Compound; Space group; System; Theory; Remark; Mean electron effective mass [m_e]; observed
hexagonal cadmium telluride; P6₃mc, #186; -; GGA-PBE; -; 0.07; CdTe (F-43m): electron mass 0.0963 m_e (polaron mass, at resonance energy 1.28 meV, cyclotron resonance)
InAl3B2N6; P3m1; -; GGA-PBEsol; -; 0.48; -
ordered MoS₀.₅SeTe₀.₅; P3m1, #156; +0.5% isotropic strain within the (0001) plane; WC; -; 0.68; -
Ta₂O₅ (tantalum pentoxide); Pbam, #55; -; DFT-LDA; -; 0.64; -
Ga₃P₂As; Imm2, #44; uniaxially strained by -2.4% along [001]; r²SCAN; -; 0.31; -
MgFBr; P6₃/mmc, #194; -; LAK; -; 0.38; -
InGa2AlO6; Cm; +1.6% biaxial strain in the (001) plane, other dimensions held; GGA-PBE; -; 0.22; -
ZrGeSi₄N₈; Pm, #6; under biaxial strain of -3.6% in the (001) plane, other dimensions fixed; GFN1-xTB (tight binding); doubtful; 3.71; -
BaTiS₂H₂; Pmm2, #25; at the lattice parameters of BaTiSe₂H₂; GGA-PBE; -; 0.98; -
MgZn₂Se₃; Imm2, #44; -; RPBE; -; 0.13; -
antifluorite lithium selenide; Fm3̄m, #225; -; PBE+D4; -; 0.37; -
AlB₃N₄; Pm, #6; shear strain of +1.8% between the [100] and [010] directions; DFT-LDA; -; 0.63; -